Calculated properties

74.2ZnO-18.3WO₃-7.5Ga₂O₃ glass (mol%) by r2SCAN+rVV10 (remark: a learned potential made the glass) → harmonic heat capacity (100 K) 0.207 J/(g K), harmonic heat capacity (150 K) 0.289 J/(g K), harmonic heat capacity (200 K) 0.350 J/(g K), harmonic heat capacity (250 K) 0.395 J/(g K), harmonic heat capacity (300 K) 0.428 J/(g K), harmonic heat capacity (400 K) 0.472 J/(g K)
amorphous Fe66Zr17Ga10Mo7 by r²SCAN (remark: a learned potential made the glass) → harmonic heat capacity (100 K) 0.228 J/(g K), harmonic heat capacity (150 K) 0.294 J/(g K), harmonic heat capacity (200 K) 0.326 J/(g K), harmonic heat capacity (250 K) 0.343 J/(g K), harmonic heat capacity (300 K) 0.353 J/(g K), harmonic heat capacity (400 K) 0.363 J/(g K)
Si₃₀B₄₂C₂₁H₇ glass (density 2.500 g/cm³) by r2SCAN+rVV10 (remark: a learned potential made the glass) → harmonic heat capacity (100 K) 0.211 J/(g K), harmonic heat capacity (150 K) 0.410 J/(g K), harmonic heat capacity (200 K) 0.600 J/(g K), harmonic heat capacity (250 K) 0.766 J/(g K), harmonic heat capacity (300 K) 0.904 J/(g K), harmonic heat capacity (400 K) 1.11 J/(g K)
amorphous Ga9Ge7Te84 by r2SCAN+rVV10 (remark: a learned potential made the glass) → harmonic heat capacity (500 K) 0.208 J/(g K), harmonic heat capacity (600 K) 0.209 J/(g K)
Sb₂₀Ge₁₆Se₆₄ glass by r2SCAN+rVV10 (remark: a learned potential made the glass) → harmonic heat capacity (100 K) 0.206 J/(g K), harmonic heat capacity (150 K) 0.242 J/(g K), harmonic heat capacity (200 K) 0.260 J/(g K), harmonic heat capacity (250 K) 0.269 J/(g K), harmonic heat capacity (300 K) 0.275 J/(g K), harmonic heat capacity (400 K) 0.280 J/(g K)
67.4ZnO-21.8MgO-3.6Ga₂O₃-7.3WO₃ glass (mol%) by r2SCAN+rVV10 (remark: a learned potential made the glass) → harmonic heat capacity (100 K) 0.225 J/(g K), harmonic heat capacity (150 K) 0.327 J/(g K), harmonic heat capacity (200 K) 0.405 J/(g K), harmonic heat capacity (250 K) 0.462 J/(g K), harmonic heat capacity (300 K) 0.503 J/(g K), harmonic heat capacity (400 K) 0.554 J/(g K)
amorphous Si70Y16B14 oxide by r2SCAN+rVV10 (remark: a learned potential made the glass) → harmonic heat capacity (500 K) 0.863 J/(g K), harmonic heat capacity (600 K) 0.918 J/(g K)
amorphous Fe70P17C7B6 by r²SCAN (remark: a learned potential made the glass) → harmonic heat capacity (500 K) 0.514 J/(g K), harmonic heat capacity (600 K) 0.523 J/(g K)
Ge₂₃Se₄₈Te₂₉ glass by r2SCAN+rVV10 (remark: a learned potential made the glass) → harmonic heat capacity (500 K) 0.267 J/(g K), harmonic heat capacity (600 K) 0.269 J/(g K)
amorphous In36Sn34Si30 oxide by r2SCAN+rVV10 (remark: a learned potential made the glass) → harmonic heat capacity (500 K) 0.509 J/(g K), harmonic heat capacity (600 K) 0.531 J/(g K)
56ZrO₂-44BaO glass (mol%) by r2SCAN+rVV10 (remark: a learned potential made the glass) → harmonic heat capacity (500 K) 0.430 J/(g K), harmonic heat capacity (600 K) 0.441 J/(g K)
amorphous Sb17Ge9Se74 by r2SCAN+rVV10 (remark: a learned potential made the glass) → harmonic heat capacity (100 K) 0.212 J/(g K), harmonic heat capacity (150 K) 0.247 J/(g K), harmonic heat capacity (200 K) 0.264 J/(g K), harmonic heat capacity (250 K) 0.273 J/(g K), harmonic heat capacity (300 K) 0.278 J/(g K), harmonic heat capacity (400 K) 0.284 J/(g K)
Si₀.₆₆B₀.₂₇Ba₀.₀₇O₁.₃₂₈N₀.₃₁₁ glass by r2SCAN+rVV10 (remark: a learned potential made the glass) → harmonic heat capacity (500 K) 0.889 J/(g K), harmonic heat capacity (600 K) 0.953 J/(g K)
40.8Ta₂O₅-26.8SiO₂-22.5TiO₂-9.9HfO₂ glass (mol%) by r2SCAN+rVV10 (remark: a learned potential made the glass) → harmonic heat capacity (100 K) 0.145 J/(g K), harmonic heat capacity (150 K) 0.216 J/(g K), harmonic heat capacity (200 K) 0.272 J/(g K), harmonic heat capacity (250 K) 0.315 J/(g K), harmonic heat capacity (300 K) 0.349 J/(g K), harmonic heat capacity (400 K) 0.394 J/(g K)
amorphous Al62La38 oxide by r2SCAN+rVV10 (remark: a learned potential made the glass) → harmonic heat capacity (100 K) 0.193 J/(g K), harmonic heat capacity (150 K) 0.291 J/(g K), harmonic heat capacity (200 K) 0.370 J/(g K), harmonic heat capacity (250 K) 0.432 J/(g K), harmonic heat capacity (300 K) 0.479 J/(g K), harmonic heat capacity (400 K) 0.543 J/(g K)
As₃₉S₄₀Se₂₁ glass by r2SCAN+rVV10 (remark: a learned potential made the glass) → harmonic heat capacity (100 K) 0.257 J/(g K), harmonic heat capacity (150 K) 0.322 J/(g K), harmonic heat capacity (200 K) 0.358 J/(g K), harmonic heat capacity (250 K) 0.379 J/(g K), harmonic heat capacity (300 K) 0.391 J/(g K), harmonic heat capacity (400 K) 0.405 J/(g K)